Crystal  Space group  System  Functional  Result
MgCuSi  P31m  neutral Cu_{Si} (next to 6 Cu and 3 Mg), 27-atom simulation cell, with respect to the elemental phases  DFT (PBEsol)  formation energy E_f 0.15 eV
Ag2RuBr6  R-3  -  rVV10  unit cell dimension a 6.968 Å; c-axis lattice parameter 17.11 Å; ρ 5.512 g/cm3; mean nearest-neighbour distance 2.606 Å; avg. interlayer spacing 5.704 Å